| compound | symmetry | case | method | remark | result |
|---|---|---|---|---|---|
| Ba3Sc2F12 | P4/mbm | electrons in the conduction band | r2SCAN + SOC | The electrons are so heavy that they may hop rather than move in bands, which the calculation assumes | thermoelectric power at 300 K and a carrier density of 1e+18 cm⁻³ -726 μV/K; thermoelectric power at 300 K and a carrier density of 1e+19 cm⁻³ -527 μV/K; thermoelectric power at 300 K and a carrier density of 1e+20 cm⁻³ -330 μV/K; thermoelectric power at 300 K and a carrier density of 1e+21 cm⁻³ -143 μV/K |
| VSbO2F6 | P-1 | hole carriers | r2SCAN + SOC | The holes are so heavy that they may hop rather than move in bands, which the calculation assumes | thermoelectric power at 300 K and a carrier density of 1e+18 cm⁻³ 772 μV/K; thermoelectric power at 300 K and a carrier density of 1e+19 cm⁻³ 573 μV/K; thermoelectric power at 300 K and a carrier density of 1e+20 cm⁻³ 374 μV/K; thermoelectric power at 300 K and a carrier density of 1e+21 cm⁻³ 166 μV/K |
| CaAu2F12 | P-4m2 | hole carriers | HSE06 + SOC | The holes are so heavy that they may hop rather than move in bands, which the calculation assumes | thermoelectric power at 300 K and a carrier density of 1e+18 cm⁻³ 703 μV/K; thermoelectric power at 300 K and a carrier density of 1e+19 cm⁻³ 505 μV/K; thermoelectric power at 300 K and a carrier density of 1e+20 cm⁻³ 310 μV/K; thermoelectric power at 300 K and a carrier density of 1e+21 cm⁻³ 140 μV/K |
| Ag2ScInO4 | P-3m1 | electrons in the conduction band | r2SCAN + SOC | - | thermoelectric power at 300 K and a carrier density of 1e+18 cm⁻³ -377 μV/K; thermoelectric power at 300 K and a carrier density of 1e+19 cm⁻³ -189 μV/K; thermoelectric power at 300 K and a carrier density of 1e+20 cm⁻³ -57 μV/K |
| BiAsSe3 | P21/m | electrons in the conduction band | r2SCAN + SOC | The undoped crystal's own electrons and holes change the coefficient by 10 μV/K or more up to 10¹⁸ per cm³ at 300 K, up to 10¹⁹ at 600 K and up to 10²⁰ at 900 K, and the second set's often at heavier doping and lower temperature too. Those values, of which some even have their sign reversed, hang on the gap, and on giving electrons and holes the same relaxation time. r2SCAN usually makes a gap too narrow. HSE06 gives these bands a gap of 0.30 eV | thermoelectric power at 300 K and a carrier density of 1e+18 cm⁻³ -258 μV/K; thermoelectric power at 300 K and a carrier density of 1e+19 cm⁻³ -226 μV/K; thermoelectric power at 300 K and a carrier density of 1e+20 cm⁻³ -121 μV/K; thermoelectric power at 300 K and a carrier density of 1e+21 cm⁻³ -24 μV/K |
| hexagonal Na3P | P63/mmc | electrons | r2SCAN + SOC | - | thermoelectric power at 300 K and a carrier density of 1e+18 cm⁻³ -249 μV/K; thermoelectric power at 300 K and a carrier density of 1e+19 cm⁻³ -92 μV/K; thermoelectric power at 300 K and a carrier density of 1e+20 cm⁻³ -26 μV/K |
| NaAuTe | P63/mmc | electrons in the conduction band | r2SCAN + SOC | The undoped crystal's own electrons and holes change the coefficient by 10 μV/K or more up to 10¹⁹ per cm³ at 300 K, up to 10²⁰ at 600 K and up to 10²⁰ at 900 K, and the second set's often at heavier doping and lower temperature too. Those values hang on the overlap, and on giving electrons and holes the same relaxation time. r2SCAN can close a real gap | thermoelectric power at 300 K and a carrier density of 1e+18 cm⁻³ -17 μV/K; thermoelectric power at 300 K and a carrier density of 1e+19 cm⁻³ -29 μV/K; thermoelectric power at 300 K and a carrier density of 1e+20 cm⁻³ -35 μV/K |
| Bi4Te5S | Cm | electrons | HSE06 + SOC | - | thermoelectric power at 300 K and a carrier density of 1e+18 cm⁻³ -66 μV/K; thermoelectric power at 300 K and a carrier density of 1e+19 cm⁻³ -128 μV/K; thermoelectric power at 300 K and a carrier density of 1e+20 cm⁻³ -41 μV/K |
| Sr2(SeO4)F2 | C2/c | hole carriers | r2SCAN + SOC | - | thermoelectric power at 300 K and a carrier density of 1e+18 cm⁻³ 671 μV/K; thermoelectric power at 300 K and a carrier density of 1e+19 cm⁻³ 472 μV/K; thermoelectric power at 300 K and a carrier density of 1e+20 cm⁻³ 274 μV/K; thermoelectric power at 300 K and a carrier density of 1e+21 cm⁻³ 86 μV/K |
| PdSe2O5 | C2/c | electrons in the conduction band | r2SCAN + SOC | The undoped crystal's own electrons and holes change the coefficient by 10 μV/K or more up to 10¹⁸ per cm³ at 900 K, and the second set's often at heavier doping and lower temperature too. Those values hang on the gap, and on giving electrons and holes the same relaxation time. r2SCAN usually makes a gap too narrow. HSE06 gives these bands a gap of 2.84 eV | thermoelectric power at 300 K and a carrier density of 1e+18 cm⁻³ -661 μV/K; thermoelectric power at 300 K and a carrier density of 1e+19 cm⁻³ -462 μV/K; thermoelectric power at 300 K and a carrier density of 1e+20 cm⁻³ -264 μV/K; thermoelectric power at 300 K and a carrier density of 1e+21 cm⁻³ -78 μV/K |
| CaAlH5 | P21/c | holes | HSE06 + SOC | - | thermoelectric power at 300 K and a carrier density of 1e+18 cm⁻³ 472 μV/K; thermoelectric power at 300 K and a carrier density of 1e+19 cm⁻³ 276 μV/K; thermoelectric power at 300 K and a carrier density of 1e+20 cm⁻³ 108 μV/K; thermoelectric power at 300 K and a carrier density of 1e+21 cm⁻³ 52 μV/K |
| ordered Sc0.5Al0.5N | Pmc21 | electrons in the conduction band | r2SCAN + SOC | - | thermoelectric power at 300 K and a carrier density of 1e+18 cm⁻³ -632 μV/K; thermoelectric power at 300 K and a carrier density of 1e+19 cm⁻³ -434 μV/K; thermoelectric power at 300 K and a carrier density of 1e+20 cm⁻³ -244 μV/K; thermoelectric power at 300 K and a carrier density of 1e+21 cm⁻³ -92 μV/K |